Calculated properties

| Compound | Space group | System | Method | Remark | Q (V_Nb mechanism, equilibrium, Nb-rich, from the most stable site) [eV] | Activation energy for Nb-vacancy-mediated diffusion at equilibrium under N-rich conditions, referenced to the most stable site [eV] |
|---|---|---|---|---|---|---|
| NbN | No. 187 | Cr dissolved, element-rich limits at μi = μi(pure element) or where a vacancy formation energy reaches zero, other compounds neglected | PBEsol on r²SCAN geometries | the same calculation in r2SCAN missed its lab check | 6.67 | 4.01 |
| Nb4N3 | No. 139 | Mn dissolved, element-rich limits at μi = μi(pure element) or where a vacancy formation energy reaches zero, other compounds neglected | PBEsol on r²SCAN geometries | the same calculation in r2SCAN missed its lab check | 5.40 | 3.36 |